Simulation summary

At the r2SCAN on r2SCAN+rVV10 geometries level, a surface Al atom (bonded to 4 O, and to O of the adsorbate; 2.4 Å below the adsorbate-free surface's top heavy atom) beside reacted CO2 (turned into CHO3 (with OH from the slab, on Al)) on amorphous Al2O3 with 7.2 OH groups/nm² (adsorbate coverage of 0.90 per nm²) (remark: one small patch, and a learned potential made the glass; the surface is metastable, as it has a lower form; other products may be lower) shows a Bader charge of Al (ground state) of 2.51 e and a Bader charge of Al (with the core hole, counting its charge) of 2.96 e.